Compound & Space group & Case & Theory & Remark & Result \\
\hline
tetragonal zinc silicate & I-42d & Zn-on-Si antisite defect & HSE06 & - & (-2/-1) charge transition level above the VBM 2.26 eV; (-2/-1) charge transition level below the CBM 2.47 eV \\
hexagonal LaZnGa & P63/mmc & neutral Ga-site vacancy, under gallium-rich conditions & r2SCAN & Another defect let the crystal relax to a form that is 20 meV per atom lower, so the crystal is unstable at 0 K, and these numbers are for the undistorted form & formation energy E_f 2.21 eV \\
tetragonal SrGa4(101) surface & I4/mmm & top layer half a layer of Sr, then Ga & r2SCAN & - & work function 2.99 eV \\
magnesium oxide & - & Pt at an interstitial site & DD-RSH-CAM & further charges may be stable & emission FWHM at 300 K for electron capture in charge state +1 0.84 eV \\